When triclinic Mn₇Sb₁₀O₁₈I₈ in #2 is calculated with r2SCAN+U+rVV10, the shear elastic modulus is 14 GPa and the Young's modulus E is 35 GPa. We ran r2SCAN meta-GGA on tetragonal TlAgZn₂S₄ in #121 and found that its high-frequency dielectric constant ε_∞ (r2SCAN) is 7.52.